r2SCAN+rVV10//rev-vdW-DF2 predicts that Ti(NH)Cl(a) → TiNCl(a) + H(a) on TiN(100)-N/Ti (remark: the same calculation in rev-vdW-DF2 missed its lab check; the barrier may be too low, as DFT didn't follow the whole path) has a reaction barrier measured from the adsorbed reactant of 0.95 eV. RPBE//rev-vdW-DF2 gives the reaction NBN* → BN* + N* on Mo(321) a reaction barrier measured from the adsorbed reactant of 0.93 eV. RPBE//rev-vdW-DF2 predicts that cyclo[C(C(C)(CH2))CHCHCCHCH](ads) → cyclo[C(C(C)(CH))CHCHCCHCH](ads) + H(ads) on Ru(10-11) has a reaction barrier measured from the adsorbed reactant of 0.85 eV. RPBE//rev-vdW-DF2 gives SiF3I(ads) → SiF2I(ads) + F(ads) on C54-TiSi2(131) (Si/Ti termination, a < b < c) (remark: DFT didn't follow the whole path) a reaction barrier measured from the adsorbed reactant of 0.44 eV and an apparent activation energy relative to the gas-phase reactant of 0.42 eV. rev-vdW-DF2 gives the reaction CC(CF3)O* → CF3CO* + C* on Ir(111) (remark: this method missed its lab check) a reaction barrier measured from the adsorbed reactant of 0.64 eV. RPBE//rev-vdW-DF2 gives the surface reaction RhCl_ad → Rh_ad + Cl_ad on O/Rh(211) (O precoverage 7.5 atoms nm⁻²) (surface cell area 1.07 nm²) (remark: the layer rearranges into a higher form than its reference, and a lower one may exist; the barrier may be far too high, as the path may not begin at the reactant's lowest pose; the surface itself rearranges) a reaction barrier measured from the adsorbed reactant of 0.68 eV. RPBE//rev-vdW-DF2 gives the elementary step MoN(CO)3* → Mo(CO)3* + N* over Mo/N-terminated β-Mo2N(001) a reaction barrier measured from the adsorbed reactant of 0.40 eV. rev-vdW-DF2 predicts that the reaction CCH2CH2CH(O)CHC* → CCHCH2CH(O)CHC* + H* on W(110) (remark: this method missed its lab check) has a reaction barrier measured from the adsorbed reactant of 0.38 eV. RPBE//rev-vdW-DF2 predicts that the reaction Ti(C2H5)Cl3* → Ti(C2H4)Cl3* + H* on Al-terminated γ-TiAl(110) (remark: further bonds break past the saddle) has a reaction barrier measured from the adsorbed reactant of 0.85 eV. r2SCAN+rVV10//rev-vdW-DF2 predicts that Al(CH3)ClI_ads → Al(CH3)I_ads + Cl_ads on aluminum-terminated Al3Ti(110) (remark: the same calculation in rev-vdW-DF2 missed its lab check) has a reaction barrier measured from the adsorbed reactant of 0.24 eV and an apparent activation energy relative to the gas-phase reactant of -1.74 eV. optB88-vdW//rev-vdW-DF2 gives the formation of Al(CH3CH(CH2)CH3)* and (Cp)* from Al(CH3CH(CH2)CH3)(Cp)* on NiAl(110) with a terminating layer of Al and Ni atoms (remark: the same calculation in rev-vdW-DF2 missed its lab check; the saddle is mainly another motion than the bond's breaking) a reaction barrier measured from the adsorbed reactant of 0.41 eV. r2SCAN+rVV10//rev-vdW-DF2 predicts that CH3C(CH)OH_ad → CH3C(CH)O_ad + H_ad on RhSi(011) (MnP-type, Si-terminated, axes b < a < c) (remark: the same calculation in rev-vdW-DF2 missed its lab check) has a reaction barrier measured from the adsorbed reactant of 0.46 eV.